First-principles data

Formula  Space group  Method  Result
Sc₄ZnAl₃ intermetallic  R-3m  r²SCAN  partial DOS of Sc 3d states at EF per eV and Sc atom 0.67; partial DOS of Zn 3d states at EF per eV and Zn atom 0.014; partial DOS of Al 3p states at EF per eV and Al atom 0.14
LaPt3S4  Pm-3n  r²SCAN  partial DOS of La 5d states at EF per eV and La atom 0.11; partial DOS of La 4f states at EF per eV and La atom 0.13; partial DOS of Pt 5d states at EF per eV and Pt atom 0.54; partial DOS of S 3p states at EF per eV and S atom 0.25